Simulation summary

[rev-vdW-DF2] S-site Ni in free-standing 2H-MoS2 single layer (remark: a lower bound, as the guest's own compounds aren't counted; not checked against measurements): formation energy at q = 0 under molybdenum-rich conditions with face-centered cubic nickel as the Ni source = 1.98 eV, formation energy at q = 0 under sulfur-rich conditions with face-centered cubic nickel as the Ni source = 3.32 eV
[HSE06] substitutional In on the Si site in freestanding MoSi2N4 monolayer (remark: not checked against measurements): formation energy when neutral (from solid In and diamond-structure Si) = 4.91 eV
[HSE06] Se-site Co in free-standing 2H-MoSe2 single layer (remark: a hybrid suits the metal reservoir poorly; a lower bound, as the guest's own compounds aren't counted; not checked against measurements): E^f[D^0] at the Mo-rich limit, with hcp Co as the Co reservoir = 2.03 eV, E^f[D^0] at the Se-rich limit, with hcp Co as the Co reservoir = 3.18 eV
[rev-vdW-DF2] Ge on B's site in free-standing monolayer h-BN (remark: depends on the cell's size; a lower bound, as the guest's own compounds aren't counted; not checked against measurements): formation energy in charge state 0, B-rich conditions, with Ge in equilibrium with diamond-structure Ge = 4.71 eV, formation energy in charge state 0, N-rich conditions, with Ge in equilibrium with diamond-structure Ge = 2.16 eV
[HSE06] CH3 substituting for S in freestanding monolayer 2H-WS2 (remark: the same atoms are lower as another defect; a lower bound, as the guest's own compounds aren't counted; not checked against measurements): formation energy of the defect in its neutral state, W-rich, with C from graphite and H from H2 gas = 2.00 eV, formation energy of the defect in its neutral state, S-rich, with C from graphite and H from H2 gas = 3.37 eV
[rev-vdW-DF2] CH2 substituting for Se in freestanding monolayer 2H-WSe2 (remark: a lower bound, as the guest's own compounds aren't counted; not checked against measurements): formation energy of the defect in its neutral state, W-rich, with C from graphite and H from H2 gas = 0.97 eV, formation energy of the defect in its neutral state, Se-rich, with C from graphite and H from H2 gas = 1.71 eV
[r²SCAN+rVV10] Se-substitutional Ti in freestanding ML 1T-PtSe2 (remark: depends on the cell's size; the same atoms are lower as another defect; a lower bound, as the guest's own compounds aren't counted; not checked against measurements): E^f[D^0] at the Pt-rich limit, with hcp Ti as the Ti reservoir = 0.15 eV, E^f[D^0] at the Se-rich limit, with hcp Ti as the Ti reservoir = 0.68 eV
[HSE06] Te-site B in free-standing 2H-MoTe2 single layer (remark: not checked against measurements): formation energy when neutral (from α-B and solid Te) = 2.56 eV
[r²SCAN+rVV10] 1T-SnSe2 (monolayer, free-standing), defect: F adatom (remark: the same atoms are lower as another defect; not checked against measurements): neutral defect formation energy referenced to F2 gas = -1.21 eV
[r²SCAN+rVV10] (O2)_Se in free-standing monolayer GaSe (remark: a lower bound, as the guest's own compounds aren't counted; not checked against measurements): neutral-state formation energy, Ga-rich, relative to O2 gas for O = -5.24 eV, neutral-state formation energy, Se-rich, relative to O2 gas for O = -3.98 eV
[HSE06] Hf on Se's site in free-standing monolayer 1T-HfSe2 (remark: depends on the cell's size; the same atoms are lower as another defect; not checked against measurements): formation energy when neutral (from hcp Hf and solid Se) = 5.39 eV, ΔEf, neutral charge state, Hf-rich conditions = 3.06 eV, ΔEf, neutral charge state, Se-rich conditions = 10.04 eV
[rev-vdW-DF2] Hf-substitutional Ni in freestanding ML 1T-HfS2 (remark: a lower bound, as the guest's own compounds aren't counted; not checked against measurements): formation energy at q = 0 under hafnium-rich conditions with face-centered cubic nickel as the Ni source = 5.20 eV, formation energy at q = 0 under sulfur-rich conditions with face-centered cubic nickel as the Ni source = 0.48 eV
[HSE06] Sn-substitutional P in freestanding ML 1T-SnS2 (remark: a lower bound, as the guest's own compounds aren't counted; not checked against measurements): ΔHf of the neutral defect, Sn-rich, P referenced to black P = 2.27 eV, ΔHf of the neutral defect, S-rich, P referenced to black P = 0.91 eV